Computed values

- cubic BaCl2, pressure: 2 GPa: PBEsol+D3 orientationally averaged effective hole mass (harmonic average) 1.008 m₀
- cubic HgF2, pressure: 6 GPa: GGA-PBEsol orientationally averaged effective hole mass (harmonic average) 2.194 m₀
- Al2PSb (P-4m2), -0.75% uniaxial strain along [001]: WC orientationally averaged effective hole mass (harmonic average) 0.238 m₀
- wurtzite BP, pressure: 4 GPa: PBE+D3 orientationally averaged effective hole mass (harmonic average) 0.372 m₀
- trigonal BAlN2 (P3m1): GLLB-SC orientationally averaged effective hole mass (harmonic average) 0.832 m₀
- CuAu-ordered GaAs0.5P0.5 (P-4m2): LDA orientationally averaged effective hole mass (harmonic average) 0.141 m₀, enthalpy of mixing ΔH_mix from the F-43m end members GaAs and GaP 6.653 meV/atom
- InAl2SbAs2 (I-4m2): GGA-PBEsol orientationally averaged effective hole mass (harmonic average) 0.128 m₀, Hill shear modulus 31.14 GPa, E_Hill 79.58 GPa, single-crystal elastic constant C11 107.8 GPa, single-crystal elastic constant C12 26.01 GPa
- rock-salt CaO (Fm-3m), pressure: 8 GPa: r²SCAN orientationally averaged effective hole mass (harmonic average) 0.863 m₀
- tetragonal Na2HgO2 (I4/mmm): GGA-PBEsol (remark: doubtful) orientationally averaged effective hole mass (harmonic average) 1.844 m₀
- tetragonal ordered AlAs0.5Sb0.5 (P-4m2), pressure: 2 GPa: GGA-PBEsol orientationally averaged effective hole mass (harmonic average) 0.199 m₀
- T2-MgAl2C2 (P-3m1), (11-20)-plane biaxial strain: -0.8%: SCAN orientationally averaged effective hole mass (harmonic average) 0.601 m₀
- zinc-blende AlP (F-43m), +0.8% uniaxial strain along [001]: GGA-PBEsol orientationally averaged effective hole mass (harmonic average) 0.342 m₀, Hill shear modulus 45.98 GPa, E_Hill 117.1 GPa, strain energy 0.339 meV/atom, applied uniaxial stress (σ > 0 for tension) 0.678 GPa